Calculated properties

glassy InGaZnO4, 12 O atoms (those within 4 Å of the defect) at an O vacancy (charge +2; the missing O was bonded to 2 In, 1 Ga and 1 Zn; nearest metals In at 2.3 Å, In at 2.3 Å, Zn at 2.5 Å, Ga at 2.9 Å and Ga at 3.2 Å)
functional: r²SCAN
remark: not checked against measurements; a learned potential made the glass; without the cell's charged background, about 0.2 eV higher per unit of positive charge
initial-state ⟨EB(defect) − EB(no defect)⟩ for the O 1s level of the same atoms: 0.25 eV

amorphous HfO2 between Ti3AlC(001) electrodes, model's 48 O atoms bonded to four Hf in the amorphous HfO2 in a stack
functional: PBEsol on r2SCAN geometries
remark: atoms' shifts narrowly missed their lab check; one small model of the interface; the stack's own moments are left out; the shift's zero is unsure by a few tenths of an eV
site-averaged initial-state O 1s XPS shift relative to the mean line 3 to 5.5 Å away from the metal in amorphous HfO2: 0.19 eV
minimum initial-state contribution to the O 1s binding-energy shift, measured from the mean line 3 to 5.5 Å into the amorphous HfO2 from the metal: -0.44 eV
maximum initial-state O 1s core-level shift relative to the mean line in amorphous HfO2 3 to 5.5 Å from the metal: 0.74 eV

amorphous 5:1:3 indium-gallium-zinc oxide, 12 non-hydroxyl O atoms (those within 4 Å of the defect) at interstitial H (charge +1; as a hydroxyl; nearest metals Zn at 2.3 Å, In at 2.6 Å, In at 2.7 Å, In at 2.7 Å and Zn at 3.0 Å)
functional: r²SCAN
remark: not checked against measurements; a learned potential made the glass; without the cell's charged background, about 0.2 eV higher per unit of positive charge
initial-state ⟨EB(defect) − EB(no defect)⟩ for the O 1s level of the same atoms: 0.16 eV

amorphous InGaZnO4 with an amorphous Al2O3 overlayer, model's 2 O atoms bonded to two Ga and one In in the amorphous InGaZnO4 in a stack
functional: PBEsol on HSE06 geometries
remark: atoms' shifts narrowly missed their lab check; one small model of the interface
average initial-state O 1s core-level shift relative to the mean binding energy inside the amorphous InGaZnO4: 0.51 eV
minimum O 1s binding-energy shift in the initial-state approximation, referenced to the mean line inside the amorphous InGaZnO4 layer: 0.48 eV
maximum initial-state O 1s XPS chemical shift, measured from the mean peak position inside the amorphous InGaZnO4: 0.55 eV

amorphous In-Ga-Zn oxide (In:Ga:Zn = 1:1:2), 10 O atoms (those within 4 Å of the defect) at interstitial H (charge -1; as H on metal; nearest metals Ga at 1.6 Å, Zn at 2.1 Å, Zn at 3.0 Å, In at 3.2 Å and Zn at 3.3 Å)
functional: r²SCAN
remark: not checked against measurements; a learned potential made the glass; usually not the lowest form at this charge; includes a lasting rearrangement of the glass; without the cell's charged background, about 0.2 eV higher per unit of positive charge
initial-state ⟨EB(defect) − EB(no defect)⟩ for the O 1s level of the same atoms: 0.05 eV

amorphous In-Zn oxide (In:Zn = 1:2), 11 non-hydroxyl O atoms (those within 4 Å of the defect) at interstitial H (charge +1; as a hydroxyl; nearest metals Zn at 2.3 Å, In at 2.6 Å, In at 2.8 Å, In at 2.9 Å and Zn at 3.2 Å)
functional: r²SCAN
remark: not checked against measurements; a learned potential made the glass; without the cell's charged background, about 0.2 eV higher per unit of positive charge
initial-state ⟨EB(defect) − EB(no defect)⟩ for the O 1s level of the same atoms: 0.16 eV

amorphous 4:2:3 indium-gallium-zinc oxide, 11 O atoms (those within 4 Å of the defect) at an O vacancy holding one H (charge -1; as H on metal; the missing O was bonded to 2 In and 2 Zn; nearest metals In at 2.1 Å, Zn at 2.2 Å, Zn at 2.3 Å, In at 2.4 Å and In at 2.8 Å)
functional: r²SCAN
remark: not checked against measurements; a learned potential made the glass; it may ionize in a larger cell; metals trap two of the electrons, and in HSE06 such forms are almost never as stable as charge +1; without the cell's charged background, about 0.2 eV higher per unit of positive charge
initial-state ⟨EB(defect) − EB(no defect)⟩ for the O 1s level of the same atoms: 0.05 eV

amorphous InZnO_x (In/Zn = 1/1), 10 non-hydroxyl O atoms (those within 4 Å of the defect) at interstitial H (charge -1; as a hydroxyl; nearest metals Zn at 2.4 Å, Zn at 2.5 Å, In at 2.5 Å, In at 2.6 Å and In at 2.7 Å)
functional: r²SCAN
remark: not checked against measurements; a learned potential made the glass; it may ionize in a larger cell; metals trap two of the electrons, and in HSE06 such forms are almost never as stable as charge +1; includes a lasting rearrangement of the glass; without the cell's charged background, about 0.2 eV higher per unit of positive charge
initial-state ⟨EB(defect) − EB(no defect)⟩ for the O 1s level of the same atoms: -0.20 eV

amorphous 4:1:1 indium-gallium-zinc oxide, 11 non-hydroxyl O atoms (those within 4 Å of the defect) at interstitial H (charge +1; as a hydroxyl; nearest metals Ga at 2.4 Å, In at 2.6 Å, In at 2.6 Å, In at 2.9 Å and Ga at 3.2 Å)
functional: r²SCAN
remark: not checked against measurements; a learned potential made the glass; without the cell's charged background, about 0.2 eV higher per unit of positive charge
initial-state ⟨EB(defect) − EB(no defect)⟩ for the O 1s level of the same atoms: 0.10 eV

amorphous 2:1:1 indium-gallium-zinc oxide, 14 O atoms (those within 4 Å of the defect) at an O vacancy holding one H (charge -1; as H on metal; the missing O was bonded to 1 In, 1 Ga and 2 Zn; nearest metals In at 1.8 Å, Zn at 2.0 Å, Zn at 2.3 Å, Ga at 2.7 Å and Ga at 3.5 Å)
functional: r²SCAN
remark: not checked against measurements; a learned potential made the glass; it may ionize in a larger cell; metals trap two of the electrons, and in HSE06 such forms are almost never as stable as charge +1; without the cell's charged background, about 0.2 eV higher per unit of positive charge
initial-state ⟨EB(defect) − EB(no defect)⟩ for the O 1s level of the same atoms: -0.07 eV

amorphous In-Ga-Zn oxide (In:Ga:Zn = 1:3:2), 96 O atoms, defect-free, quenched sample 2
functional: r²SCAN
remark: not checked against measurements; a learned potential made the glass
average initial-state O 1s binding energy shift of the 27 atoms bonded to 2 Ga and 1 Zn, relative to the average over all O atoms: 0.04 eV
average initial-state O 1s binding energy shift of the 4 atoms bonded to 2 Ga and 2 Zn, relative to the average over all O atoms: 0.47 eV
mean initial-state 1s binding energy of the 5 O atoms bound to 3 Ga minus that of all O atoms: 0.50 eV
average initial-state O 1s binding energy shift of the 6 atoms bonded to 1 Ga and 2 Zn, relative to the average over all O atoms: -0.38 eV
average initial-state O 1s binding energy shift of the 5 atoms bonded to 2 In and 1 Ga, relative to the average over all O atoms: -0.37 eV
mean deviation of the initial-state 1s binding energy from the all-oxygen average for the 3 oxygen atoms bonded to 2 In, 1 Ga and 1 Zn: 0.21 eV

glassy In2O3, 11 non-hydroxyl O atoms (those within 4 Å of the defect) at interstitial H (charge -1; as a hydroxyl; nearest metals In at 2.7 Å, In at 2.8 Å, In at 2.9 Å, In at 3.0 Å and In at 3.1 Å)
functional: r²SCAN
remark: not checked against measurements; a learned potential made the glass; it may ionize in a larger cell; metals trap two of the electrons, and in HSE06 such forms are almost never as stable as charge +1; without the cell's charged background, about 0.2 eV higher per unit of positive charge
initial-state ⟨EB(defect) − EB(no defect)⟩ for the O 1s level of the same atoms: -0.03 eV

amorphous InZnO_x (In/Zn = 5/1), 11 non-hydroxyl O atoms (those within 4 Å of the defect) at interstitial H (charge -1; as a hydroxyl; nearest metals In at 2.5 Å, In at 2.6 Å, In at 2.6 Å, In at 2.7 Å and In at 3.0 Å)
functional: r²SCAN
remark: not checked against measurements; a learned potential made the glass; it may ionize in a larger cell; metals trap two of the electrons, and in HSE06 such forms are almost never as stable as charge +1; includes a lasting rearrangement of the glass; without the cell's charged background, about 0.2 eV higher per unit of positive charge
initial-state ⟨EB(defect) − EB(no defect)⟩ for the O 1s level of the same atoms: -0.10 eV

glassy Ga2O3, 11 non-hydroxyl O atoms (those within 4 Å of the defect) at interstitial H (charge +1; as a hydroxyl; nearest metals Ga at 2.4 Å, Ga at 2.5 Å, Ga at 2.5 Å, Ga at 2.7 Å and Ga at 2.8 Å)
functional: r²SCAN
remark: not checked against measurements; a learned potential made the glass; without the cell's charged background, about 0.2 eV higher per unit of positive charge
initial-state ⟨EB(defect) − EB(no defect)⟩ for the O 1s level of the same atoms: 0.07 eV